DFT results

Formula & Functional & Remark & Adatom–Zn bond length (shortest) at the most stable site [angstrom] & Adatom height at the lowest-energy site, relative to the outermost atom of the clean surface [angstrom] & Bader charge in the ground-state adsorption site [e] & Unsigned Hirshfeld spin moment of the adatom in its ground-state adsorption site [μ_B] \\
\hline
single W adatom on a single pseudomorphic layer of Zn on Cu(100) & r2SCAN+rVV10 & the adatom is metastable, as it's lower once it enters or rearranges the surface; functionals disagree on its spin; the added element's arrangement is assumed & 2.61 & 1.92 & 0.08 & 3.55 \\